First-principles data

formula	space group	system	functional	remark	result
Hf$_{0.5}$Zr$_{0.5}$O$_2$-on-SiO$_2$ dielectric stack on the (001) surface of silicon	-	Si dangling bond (backed by two Si and one O) (charge -1; 0.1 Å into the Si from the Si/SiO2 interface at the channel's lower face; nearest its centre are Si at 0.0 Å, O at 1.7 Å and Si at 2.4 Å) in a stack	PBEsol on HSE06 geometries	atoms' shifts narrowly missed their lab check; one small model of the interface	initial-state O 1s binding-energy shift caused by the defect (one atom 4.0 Å from the defect's centre, the higher in value of 2 sorts there) 0.00 eV; initial-state Si 2p binding-energy shift caused by the defect (mean over 3 atoms 4.0 Å from the defect's centre) -0.31 eV; initial-state Si 2p binding-energy shift caused by the defect (one atom 4.1 Å from the defect's centre) -0.28 eV; initial-state O 1s binding-energy shift caused by the defect (one atom 4.2 Å from the defect's centre, the lower in value of 2 sorts there) -0.23 eV; initial-state O 1s binding-energy shift caused by the defect (one atom 4.2 Å from the defect's centre, the higher in value of 2 sorts there) -0.17 eV; initial-state O 1s binding-energy shift caused by the defect (one atom 4.3 Å from the defect's centre) -0.15 eV
Cr in fcc Ir at the Σ = 11 symmetric tilt boundary, GB plane (113), rotation axis [1-10]	-	Ir-site substitution at the site of greatest compression, GB area per solute 0.86 nm²	DFT-r2SCAN	this method missed its lab check	segregation energy from a substitutional site in bulk Ir (negative if bound) 0.00 eV
H$_3$PO$_4$-induced splitting of Ti(OH)$_3$-OTi(OH)$_3$ (TiO$_2$ model cluster) at its Ti–O bond under aqueous conditions	-	1 additional explicit water molecule(s), 1 M etchant, pathway starting with coordination of the new group to the metal	LC-ωPBE-D3(BJ)/SMD//B3LYP-D4	this method missed its lab check; includes the metal's uptake of water; the metal may hold too few waters; forms with a further bridge, which can be much lower, were left out	Gibbs energy of the third intermediate relative to the separated reactants (with the bond whole and a new group other than water on the metal, 25 °C) -13.7 kJ/mol; Gibbs energy of the product complex relative to the separated reactants (25 °C) -3.3 kJ/mol
dissociation of adsorbed SiH$_3$CH$_3$ into adsorbed CH$_3$ and SiH$_3$ on Si-terminated NbSi$_2$(10-12) with 16.9 preadsorbed Nb atoms per nm²	-	periodic surface cell of 1.53 square nanometres	harmonic transition-state theory on rev-vdW-DF2	this method missed its lab check on clean surfaces' barriers; the surface itself rearranges; the layer rearranges into a lower form than its reference; an adsorbed state may be short-lived; the layer is metastable; only an estimate, as no saddle converged; may be too fast, as any rise to the separated fragments isn't counted	log10 of the backward rate constant in s⁻¹ (300 °C, per site at unit coverages) 5.1
corundum (Al$_2$O$_3$)	-	substitutional Mg on the Al site neighboring substitutional Mg on the Al site, energetically preferred configuration in each charge state	HSEsol	the supercell may bias an open shell's anisotropy; not checked against measurements	slope of the formation energy with tensile biaxial strain in the (001) plane (charge -1, Fermi level at the valence band top) -333 meV/%; slope of the formation energy with tensile strain under uniaxial stress along [100] (charge -1, Fermi level at the valence band top, minimum over orientations) -134 meV/%; slope of the formation energy with tensile strain under uniaxial stress along [100] (charge -1, Fermi level at the valence band top, maximum over orientations) -102 meV/%
cubic Dy$_2$O$_3$	Ia-3	substitutional Cr on the Dy site, site 8a, first coordination shell 6 × O, average site–O distance 2.28 Å	DD-RSH-CAM	a charge may not be stable; the carriers may be the host's own; this method missed its lab check	highest stable charge 3 e
adsorbate-free Au(111) surface	-	ordered monolayer of the phosphonic acid C11H26NO3P (R-PO(OH)2 → RPO3H* + ½ H2, R = 11-aminoundecyl), 4.58 × 10¹⁴ molecules/cm², 1 per cell	r²SCAN+rVV10 on rev-vdW-DF2 geometries	this kind of calculation missed its lab check; such changes were mostly too negative; without the herringbone reconstruction	change in work function on coating -0.98 eV
trigonal Ni$_2$Al$_3$	P-3m1	(10-10) surface, D513 structure, 17.3 Å slab, relaxed in the 1×1 cell, cut between atomic planes 1.16 Å apart, with Al outermost on one side and Ni and Al on the other, on the side cut with Al outermost, for the Al atom 1.09 Å below the outermost atom	DFT-r2SCAN	-	outward displacement from the bulk site -0.01 Å; lateral displacement from the bulk site 0.05 Å; Bader charge 1.50 e; shortest Al-Ni distance 2.431 Å